- bare tungsten(110) versus amorphous SiO₂, OH coverage 4.1 nm⁻², initial uptake of dichlorobis(cyclopentadienyl)hafnium after the inhibitor (dimethylamino)trimethylsilane (100 Pa; a layer with a one-molecule gap in each cell wherever it stays), precursor partial pressure 10 Pa: transition-state theory on optB88-vdW//r2SCAN+rVV10 (no better than guessing on published processes) (remark: r2SCAN+rVV10 missed its lab check on sticking probabilities; first steps on ideal surfaces, not a film's selectivity; one patch of a glass that a learned potential made; the limits are for a further step that takes 1 s or no time; the reference surface relaxed to a lower form; the slab has a lower form; this approach missed its lab check on selectivity; uptake on SiO2 may be too high; uptake on W(110) may be too high) lower limit of log10 of the uptake rate on W(110) over that on SiO2 (250 °C) 8.2, upper limit of log10 of the uptake rate on W(110) over that on SiO2 (250 °C) 10.0